First-principles data

Calculations on Mn incorporated on the Ga sublattice complexed with Sc incorporated on the Ga sublattice in hexagonal gallium nitride (charge 0, spin 2, about Cs symmetry, nucleus: Ga with 4 N at 1.94 to 1.95 Å, 3.28 Å from the atom with the most spin, mean of 2 alike) with HSE06 yield a nuclear quadrupole coupling constant (NQCC) of gallium-69 of 5.22 MHz, an EFG asymmetry parameter η of 0.55, an atomic spin population (Voronoi partitioning) of 0.007 electrons, a s-orbital spin population in the atom's PAW sphere of 0.002 electrons, a spin-up minus spin-down p occupation in the atom's PAW sphere of 0.003 electrons and a d-projected spin magnetization within the atom's PAW sphere of 0.002 electrons.